First-principles data

MACE-MPA-0 (machine-learned potential) predicts that monoclinic ordered Mg0.5Zn0.25Cd0.25Se0.25Te0.75 (Pm, no. 6) has an enthalpy of formation of -0.7 eV atom⁻¹.

PBEsol+DMFT gives BaFeRhO6 (P312) (at 3 GPa) a max. long-lived d moment (PM state) of 2.289 Bohr magnetons and a largest instantaneous d-shell moment m_inst of 2.732 Bohr magnetons.

HSE predicts that rhombohedral InS2Y (R-3m, no. 166) has a calculated direct band gap of 2.771 eV.

LAK gives AlRuNi2C (P4/mmm) a DOS near E_F (about ±0.2 eV) of 0.452 states/eV per atom.

MACE-MPA-0 (machine-learned potential) gives tetragonal As4GaIn2Sb (I-42m, no. 121) a volume per atom of 29 Å3/atom.

GGA-PBEsol gives CrHg3 (I4/mmm) (remark: not the ground state) a net magnetic moment μ of 0.0 μB/atom.

HSE predicts that rhombohedral AlF6Tl (R-3, no. 148) has a calculated energy band gap of 5.5 eV.

r²SCAN predicts that tetragonal Au2NiSn (P4/mmm, no. 123) has a C13 of 123.3 GPa, a C33 of 166.9 GPa, a C44 of 19.12 GPa, a Poisson's ratio from the Hill-averaged bulk and shear moduli of 0.427, a longitudinal wave speed c_L in a polycrystal of 3.451 km s⁻¹ and a polycrystalline transverse sound velocity of 1.235 km s⁻¹.

r²SCAN gives triclinic C14H18Br2At2N2 (P-1, no. 2) (remark: doubtful) a m_h* (harmonic average over directions) of 3.573 m_0.

HSE06+D3 predicts that In3GaTeSe2S (P2/m) (+2.25% shear strain between [100] and [010]) has a calculated direct band gap of 1.190 eV, an energy difference ΔE with respect to the unstrained lattice of 1.146 meV per atom and a shear stress σ_s of 0.553 GPa.

GGA-PBEsol predicts that Y6IrO12 (R-3) (+4.5% uniaxial strain along [0001]) has a highest spin magnetic moment among all atomic sites of 1.553 Bohr magnetons, an energy difference ΔE with respect to the unstrained lattice of 13.99 meV per atom and a σ_uniaxial (tensile > 0) of 7.187 GPa.

PET-OMat-S (machine-learned potential) predicts that V2Fe3Al (P4/mmm) has a softest optical mode frequency at q = 0 (negative if unstable) of 136.5 1/cm.